DFT results

Within SevenNet-0 (machine-learned potential), substitutional Mo on the Hg site in stannite-type Cu2HgSnTe4 (substitution level 1/4) is found to have an energy of substitution of 1.52 eV.
Within AM05, substitutional Zn on the Au site in orthorhombic KAuSe (Cmcm) (substitution level 1/8) is found to have a calculated largest gap near E_F of 1.419 eV and a calculated energy separation between the highest filled and lowest empty states of 0.000 eV.
Substitutional Nb on the Sb site in permingeatite (Cu3SbSe4) (substitution level 1/4) was studied in vdW-DF3-opt1 (remark: doubtful: it includes the strain energy of another functional's geometry), where its energy of substitution equals -1.15 eV.
orthorhombic Cu2CdGeSe4 was studied in r2SCAN+rVV10, where its volume equals 22.8 Å^3/atom.
Within LDA, the (11-20) surface of MgTi4InN2 (P-6m2) (7.6 Å film) is found to have an electron work function of 3.16 eV.
A (10-10) surface slab of Sc6MnAs2 (~12 Å thick, indexed on the ordered crystal's axes) was studied in PBEsol, where its density of states N(E) averaged over approximately E_F ± 0.2 eV equals 0.885 states/eV per atom.
monoclinic RbK2SnSb3 (Cm) was studied in TASK, where its hole effective mass (harmonic mean over directions) equals 0.452 m0.
Substitutional Sb on the Si site (site 1 of 3) in hexagonal Mg9Si5 (P6_3/m) (substitution level 1/10) was studied in HSE06, where its density of states N(E) averaged over approximately E_F ± 0.4 eV equals 0.174 states/eV per atom.
Substitutional Li on the Nb site in cubic perovskite BaNbO3 (Pm-3m) (substitution level 1/8) was studied in r2SCAN+D3(BJ)-ATM, where its energy of substitution equals -0.48 eV.
Within r²SCAN, monoclinic K4InBr2Cl3 (C2/m) is found to have a hole effective mass (harmonic mean over directions) of 1.022 m0 and a ΔE_mix vs. I4/m K4InBr5 and I4/m K4InCl5 of 5.790 meV per atom.
Within PBEsol, substitutional Ca on the Mn site in tetragonal MnSn2 (I4/mcm) (12.5% Ca doping) is found to have a unit-cell edge length a of 6.632 Å, a cell length c of 5.484 Å, an average bond length at the dopant site (10 nearest neighbors) of 3.000 Å and a change in average atomic volume of 7.166 %.
RuWPt4Al8 (C2/m) was studied in r²SCAN, where its average distance from Ru to its 14 nearest neighbors equals 2.775 Å and its average distance from W to its 14 nearest neighbors equals 2.810 Å.
Within HSE06, a neutral Ti-on-Mo antisite (next to 5 S and 1 Se) in monoclinic TiMoS2Se2 (Pm) (24-atom host supercell, chemical potentials taken from the elemental phases) (remark: doubtful: it includes the strain energy of another functional's geometry) is found to have a formation energy E_f of -0.69 eV.
Within r2SCAN+rVV10, the (11-20) surface of CoPtGe4 (R-3m) (8.1 Å film) is found to have an electron work function of 4.96 eV.
orthorhombic TaVSi (Pnma) was studied in HSE12s, where its density of states N(E) averaged over approximately E_F ± 0.4 eV equals 0.295 states/eV per atom.
Ag substituting for Mg (site 4 of 7) in Mg14YSn (Amm2) (1 in 42) was studied in HSE06, where its energy of substitution equals -0.35 eV.
Substitutional P on the S site (site 4 of 4) in monoclinic RbIn5S8 (C2/m) (substitution level 1/16) was studied in r²SCAN, where its unit-cell edge length a equals 19.28 Å, its cell parameter along the b axis equals 3.893 Å, its cell length c equals 9.251 Å, its average bond length at the dopant site (3 nearest neighbors) equals 2.637 Å and its change in average atomic volume equals 0.493 %.
Substitutional Sb on the Pt site (next to 5 Se and 1 Te) in monoclinic Pt2Se3Te (C2/m) (substitution level 1/12) was studied in r2SCAN+rVV10, where its unit-cell edge length a equals 12.57 Å, its cell parameter along the b axis equals 3.825 Å, its cell length c equals 12.58 Å, its average bond length at the dopant site (6 nearest neighbors) equals 2.769 Å and its change in average atomic volume equals 2.751 %.
The neutral H interstitial in trigonal KAg3CdC6N6 (P312) (34-atom host supercell, chemical potentials taken from the elemental phases) was studied in HSE06, where its formation energy E_f equals 1.64 eV.
The (010) facet of orthorhombic Mg5SSe4 (Immm) (5.4 Å slab) was studied in HSE06, where its mean NN distance equals 2.604 Å, its extent of the slab's atomic coordinates along the surface normal equals 3.219 Å and its shortest interatomic distance equals 2.498 Å.
Within PBEsol, a (001) surface slab of Pb8Te (with a thickness of about 10 Å) is found to have an electron work function of 3.86 eV.
Within HSE06, the (110) facet of orthorhombic K2Li2SnTe4 (Fmm2) (8.6 Å slab) is found to have an electron affinity (EA) of 3.83 eV.
The (001) facet of monoclinic CoPd2 (C2/m) (17.8 Å slab) was studied in vdW-DF2, where its net magnetic moment μ equals 0.86 Bohr magnetons per atom.
Hf5Ir3 (P63/mcm) was studied in r²SCAN, where its density of states N(E) averaged over approximately E_F ± 0.4 eV equals 0.824 states/eV per atom.